TiIn in P4/mmm
functional: HSE06
mean density of states in a window of roughly ±0.2 eV centred on EF: 0.601 states/eV per atom
mean Fermi velocity ⟨vF⟩: 4.628 10⁵ m/s

hexagonal MnS (manganese(II) sulfide) in #186, lattice fixed to that of MgS
functional: LDA
magnetic moment per atom: 2.45 μB/atom

cubic GaNiPtRh in #216, (110) plane strained biaxially by +0.75%
functional: PBEsol+DMFT
theoretical VBM–CBM gap: 0.00 eV

tetragonal Al4InAs4Sb in #119, (001) plane strained biaxially by +2.4%
functional: PBEsol
V/N: 25.7 Å³/atom

Hf3ZrFe4 in I4/mmm, I4/mmm order with 50% unlike pairs
functional: r2SCAN
ρ: 11.54 g cm⁻³
mean distance to the closest neighbouring atom: 2.703 angstrom
unit cell dimension a: 4.423 angstrom
lattice constant c: 25.01 angstrom

orthorhombic C12H4N4S3 in #33, at 3 GPa
functional: r²SCAN+D3(BJ)
remark: without LO-TO splitting
maximum zone-center phonon frequency (no LO-TO splitting): 3246 1/cm

rhombohedral Hf3Si4C2Ge5 in #160
functional: r2SCAN
E_f: 0.19 eV atom⁻¹

cubic Ni4ZrSb in #216, (001) plane strained biaxially by +2.4%
functional: PBEsol
V/N: 13.6 Å³/atom

tetragonal Ga2AuAgSe4 in #82
functional: HSE06
unit cell dimension a: 5.962 angstrom
lattice constant c: 11.17 angstrom
ρ: 6.359 g cm⁻³
mean distance to the closest neighbouring atom: 2.480 angstrom
shortest Ag nearest-neighbour distance: 2.649 angstrom
distance from Ag to its farthest first-shell neighbor: 2.649 angstrom

orthorhombic Ir5RuMoTi in #25
functional: PET-OMAD-S (machine-learned potential)
bulk modulus B: 310 GPa

tetragonal Ga2NbTa2 in #127
functional: SCAN+rVV10
mean density of states in a window of roughly ±0.2 eV centred on EF: 0.337 states/eV per atom

rhombohedral Ru2Ta3 in #166
functional: LDA (VWN)
mean density of states in a window of roughly ±0.2 eV centred on EF: 1.003 states/eV per atom